crystal, symmetry, functional, heat of formation [eV per atom], experimental value
Co2NiPt, "Cmcm, No. 63", r2SCAN meta-GGA, -0.10, -
Ba5B29O4, C2, r2SCAN meta-GGA, -0.88, -
LaYTiO5, "P2_1/c, No. 14", r2SCAN meta-GGA, -3.70, -
LiTl2CuSiTe4, "Cm, No. 8", r²SCAN+rVV10, -0.38, -
chalcopyrite-type ZnSiP2, -, LAK, -0.44, formation enthalpy -123.9 kJ/mol
CaAlC2, "P1, No. 1", r²SCAN+rVV10, -0.26, -
K2SeI6, P21/c, r²SCAN+rVV10, -0.75, -
YSbSe4, "Pnma, No. 62", HSE06+D3, -1.05, -
Zr4TaWTc4C5, Pma2, DFT (PBEsol), -0.55, -
Zn11Sn3Ge4Sb2Te10, "I-4m2, No. 119", DFT (PBEsol), -0.25, -
Y2MoO7, "P2_12_12, No. 18", r²SCAN+rVV10, -2.89, -
Zn3(PO4)2, "P-1, No. 2", r2SCAN meta-GGA, -2.12, "Zn3(PO4)2 (phase not stated): formation enthalpy -2892 kJ/mol, or -2.306 eV/atom (298 K)"